Calculated properties

With r²SCAN, we obtain for CsNaO (space group Cmcm) a D_calc of 3.74 g/cm³, an E_hull (compound itself excluded from the hull) of 192 meV/atom and a cohesive energy of 2.58 eV atom⁻¹.
With PBE, we obtain for Cs4ZrSe4 (space group I-42m) a D_calc of 2.78 g/cm³ and a cohesive energy of 3.46 eV atom⁻¹.
Calculations on BeCrO4 (space group F-43m) with r2SCAN+U yield a D_calc of 1.98 g/cm³ and an E_hull (compound itself excluded from the hull) of 28 meV/atom.
Calculations on rhombohedral TiB2 (titanium boride) (space group R-3m) with PBE yield a D_calc of 4.11 g/cm³, a cohesive energy of 6.60 eV atom⁻¹ and a total DOS at the Fermi energy of 0.39 per eV per atom. In experiments on TiB2 (hexagonal, P6/mmm), the cohesive energy is 6.53 eV per atom (atomization energy from thermochemical data at 298 K). In experiments on TiB2 (hexagonal, hP3, P6/mmm), the density is 4.5 g/cm³.
With r²SCAN, we obtain for hexagonal Ca-Hg-Pb compound CaHgPb (space group P63mc) a D_calc of 8.87 g/cm³, an E_hull (compound itself excluded from the hull) of -8 meV/atom, a cohesive energy of 2.31 eV atom⁻¹ and a total DOS at the Fermi energy of 0.17 per eV per atom.
With PBE, we obtain for tetragonal Rb2Gd2Ti3O10 (rubidium gadolinium titanium oxide) (space group I4/mmm) a D_calc of 5.63 g/cm³, an E_hull (compound itself excluded from the hull) of 89 meV/atom and a cohesive energy of 6.21 eV atom⁻¹.
Calculations on rhombohedral Tl3Ac2Br15 (thallium actinium bromide) (space group R32) with r2SCAN+rVV10 yield a D_calc of 2.97 g/cm³, an E_hull (compound itself excluded from the hull) of 115 meV/atom and a cohesive energy of 3.04 eV atom⁻¹.
With r2SCAN+rVV10, we obtain for rhombohedral TlHg2SbTe4 (space group R-3m) a D_calc of 7.51 g/cm³, an E_hull (compound itself excluded from the hull) of 28 meV/atom and a cohesive energy of 2.26 eV atom⁻¹.
With HSE06+D3, we obtain for HgPt2Se3 (space group P-3m1) a D_calc of 11.40 g/cm³ and an E_hull (compound itself excluded from the hull) of -44 meV/atom. In the lab, it shows a density of 10.9 g/cm³ (jacutingaite, synthetic).
With r²SCAN, we obtain for tetragonal Gd2GaGe2 (gadolinium gallium germanide) (space group P4/mbm) a D_calc of 7.94 g/cm³, a cohesive energy of 4.48 eV atom⁻¹ and a total DOS at the Fermi energy of 0.471 per eV per atom.
With r²SCAN, we obtain for trigonal TlPd2Se3 (thallium palladium selenide) (space group P-3m1) a D_calc of 7.66 g/cm³, an E_hull (compound itself excluded from the hull) of -47 meV/atom and a cohesive energy of 3.43 eV atom⁻¹.
Calculations on VO2(M1) (space group P21/c) (NSP calculation) with r²SCAN yield a D_calc of 4.74 g/cm³ and a cohesive energy of 6.02 eV atom⁻¹. Experiment gives VO2 (monoclinic, P21/c) a cohesive energy of 5.9241 eV per atom (0 K). Experiment gives VO2 (P21/c) a density of 4.65 g/cm³ (specific gravity).
With r²SCAN, we obtain for monoclinic K2CoH7 (potassium cobalt hydride) (space group Cm) (NSP calculation) a D_calc of 2.02 g/cm³ and a cohesive energy of 2.48 eV atom⁻¹.
Calculations on orthorhombic Ca3Co2O4Br2 (space group Immm) with r2SCAN+rVV10 yield a D_calc of 4.49 g/cm³, a cohesive energy of 5.01 eV atom⁻¹ and a total DOS at the Fermi energy of 0.24 per eV per atom.
With r²SCAN, we obtain for rhombohedral NaCuAs2O6 (space group R3) a D_calc of 4.86 g/cm³, an E_hull (compound itself excluded from the hull) of 68 meV/atom and a cohesive energy of 4.08 eV atom⁻¹.
With r²SCAN, we obtain for SrLaInO4 (space group C2/m) a D_calc of 6.23 g/cm³, an E_hull (compound itself excluded from the hull) of 44 meV/atom and a cohesive energy of 5.60 eV atom⁻¹.
With r2SCAN+rVV10, we obtain for monoclinic BaCuSeI (space group Cc) a D_calc of 5.41 g/cm³, an E_hull (compound itself excluded from the hull) of 155 meV/atom and a cohesive energy of 3.92 eV atom⁻¹.
With r2SCAN+U, we obtain for tetragonal KCoO2 (potassium cobalt oxide) (space group P4/nmm) a D_calc of 3.78 g/cm³ and an E_hull (compound itself excluded from the hull) of -32 meV/atom. Experiment gives it a density of 3.65 g/cm³ (tetragonal, powder, directly measured, not X-ray density).
With r²SCAN, we obtain for NaInSeS (space group R3m) a D_calc of 4.59 g/cm³, an E_hull (compound itself excluded from the hull) of 9 meV/atom and a cohesive energy of 3.29 eV atom⁻¹.
Calculations on monoclinic Ag2NiCl6 (silver nickel chloride) (space group C2/m) with r2SCAN+rVV10 yield a D_calc of 4.05 g/cm³, an E_hull (compound itself excluded from the hull) of 27 meV/atom and a cohesive energy of 2.86 eV atom⁻¹.
Calculations on monoclinic Ca4FeO5 (calcium iron oxide) (space group Cm) with r2SCAN+U yield a D_calc of 3.79 g/cm³ and an E_hull (compound itself excluded from the hull) of 32 meV/atom.
Calculations on rhombohedral K-Pt-Zn compound KPt2Zn (space group R-3m) with r2SCAN+rVV10 yield a D_calc of 8.26 g/cm³, a cohesive energy of 3.94 eV atom⁻¹ and a total DOS at the Fermi energy of 0.631 per eV per atom.
Calculations on triclinic Y4Zr3O12 (yttrium zirconium oxide) (space group P-1) with r²SCAN yield a D_calc of 5.41 g/cm³ and a cohesive energy of 7.40 eV atom⁻¹.
With r²SCAN, we obtain for tetragonal Lu2Co3OsSi4 (lutetium cobalt osmium silicide) (space group P-4m2) a D_calc of 9.40 g/cm³, an E_hull (compound itself excluded from the hull) of 9 meV/atom, a cohesive energy of 5.70 eV atom⁻¹ and a total DOS at the Fermi energy of 0.37 per eV per atom.
Calculations on Ca2Mn3O8 (space group C2/m) with r2SCAN+U yield a D_calc of 4.13 g/cm³.
With r²SCAN, we obtain for Sr2CmTaO6 (space group R3) a D_calc of 7.84 g/cm³, an E_hull (compound itself excluded from the hull) of 15 meV/atom and a cohesive energy of 6.57 eV atom⁻¹.
With r²SCAN, we obtain for rhombohedral Ti-Co-Hg-Sn compound Ti2Co4HgSn (space group R-3m) a D_calc of 9.65 g/cm³, a cohesive energy of 4.19 eV atom⁻¹ and a total DOS at the Fermi energy of 0.365 per eV per atom.
Calculations on CaAlOsO5 (space group C2/c) with r²SCAN yield a D_calc of 5.79 g/cm³, an E_hull (compound itself excluded from the hull) of 11 meV/atom and a cohesive energy of 5.91 eV atom⁻¹.
With PBE, we obtain for trigonal La2CCl2 (space group P-3m1) (NSP calculation) a D_calc of 4.15 g/cm³ and a cohesive energy of 5.24 eV atom⁻¹.
With r²SCAN, we obtain for hexagonal TmInF6 (thulium indium fluoride) (space group P-6) a D_calc of 6.78 g/cm³ and an E_hull (compound itself excluded from the hull) of 37 meV/atom.
Calculations on orthorhombic Ca6CuGe (calcium copper germanide) (space group Pmc21) with r²SCAN yield a D_calc of 2.40 g/cm³ and a cohesive energy of 2.77 eV atom⁻¹.
Calculations on orthorhombic NaCo3O6 (sodium cobalt oxide) (space group Cmcm) with r2SCAN+U yield a D_calc of 4.31 g/cm³ and an E_hull (compound itself excluded from the hull) of 40 meV/atom.